Calculations on the appearance of Cl⁺ from gaseous InHCl under electron impact (co-products: InH + 2 e⁻) with r2SCAN-D4//ωB97X-D3(BJ) (remark: not checked against measurements) yield a thermodynamic threshold (T = 0 K) of 15.96 eV.